{"compound": "ordered Sn0.5Si0.25Ge0.25O2", "space_group": "C2", "method": "MACE-MPA-0 (machine-learned potential)", "elastic-constant Debye temperature T_D [K]": 282.0}
{"compound": "Y4NiPd3As4", "space_group": "Pm", "method": "SevenNet-l3i5 (machine-learned potential)", "elastic-constant Debye temperature T_D [K]": 283.4}
{"compound": "Zn3CdHg6S2Te8", "space_group": "Cm", "method": "Stillinger-Weber (force field)", "elastic-constant Debye temperature T_D [K]": 166.8}
{"compound": "Y2CuSe", "space_group": "Cmcm", "method": "DFT (PBEsol)", "elastic-constant Debye temperature T_D [K]": 280.4}
{"compound": "Au3SnBiSb", "space_group": "Cmcm", "method": "DFT (r2SCAN)", "elastic-constant Debye temperature T_D [K]": 145.6}
{"compound": "NbMoCo5Pt", "space_group": "P1", "method": "PET-OMat-S (machine-learned potential)", "elastic-constant Debye temperature T_D [K]": 461.8}
{"compound": "Cs2Cu2Cd2SeS3", "space_group": "Cm", "method": "DFT (r2SCAN)", "elastic-constant Debye temperature T_D [K]": 152.6}
{"compound": "SnGe5Se3S3", "space_group": "Cm", "method": "PET-OMat-S (machine-learned potential)", "elastic-constant Debye temperature T_D [K]": 229.7}
{"compound": "Li3AgLu4Te8", "space_group": "P-3m1", "method": "PET-MAD-S 1.6 (machine-learned potential)", "elastic-constant Debye temperature T_D [K]": 201.6}
{"compound": "ordered Ba0.5Sr0.5Ta0.5Nb0.5O3", "space_group": "F-43m", "method": "SevenNet-l3i5 (machine-learned potential)", "elastic-constant Debye temperature T_D [K]": 439.2}
{"compound": "Ba4TeSeH4", "space_group": "Cmmm", "method": "DFT (r2SCAN)", "elastic-constant Debye temperature T_D [K]": 212.0}
{"compound": "Ba6PtS5", "space_group": "C2/m", "method": "DFT (PBEsol)", "elastic-constant Debye temperature T_D [K]": 230.5}
{"compound": "Cd2HgS2Se", "space_group": "Imm2", "method": "DFT (PBEsol)", "elastic-constant Debye temperature T_D [K]": 185.1}
{"compound": "Pt10PbGeP2", "space_group": "I4/mmm", "method": "PET-OMat-S (machine-learned potential)", "elastic-constant Debye temperature T_D [K]": 181.9}
{"compound": "YAl2In3Te6", "space_group": "C2/m", "method": "PET-OMAD-S (machine-learned potential)", "elastic-constant Debye temperature T_D [K]": 184.9}
{"compound": "InGa2N2As", "space_group": "P3m1", "method": "DFT (PBEsol)", "elastic-constant Debye temperature T_D [K]": 336.5}
{"compound": "ordered CdSnP1.5As0.5", "space_group": "C2", "method": "DFT (r2SCAN)", "elastic-constant Debye temperature T_D [K]": 275.4}
{"compound": "Ba2SrCaTe4", "space_group": "P2/m", "method": "DFT (PBEsol)", "elastic-constant Debye temperature T_D [K]": 196.5}
{"compound": "Pt2CuAl", "space_group": "Pmmm", "method": "DFT (r2SCAN)", "elastic-constant Debye temperature T_D [K]": 330.0}
{"compound": "Hf6CN5", "space_group": "Cmmm", "method": "DFT (PBEsol)", "elastic-constant Debye temperature T_D [K]": 521.7}
{"compound": "CaCoGa4", "space_group": "Pmma", "method": "DFT (PBEsol)", "elastic-constant Debye temperature T_D [K]": 366.6}
{"compound": "ordered Hf0.5Zr1.5S3", "space_group": "C2/m", "method": "DFT (PBEsol)", "elastic-constant Debye temperature T_D [K]": 383.0}
{"compound": "CsPbI2Br", "space_group": "Cmc21", "method": "PET-OMAD-S (machine-learned potential)", "elastic-constant Debye temperature T_D [K]": 105.0}
{"compound": "SrMgPdAg", "space_group": "R3m", "method": "DFT (PBEsol)", "elastic-constant Debye temperature T_D [K]": 233.5}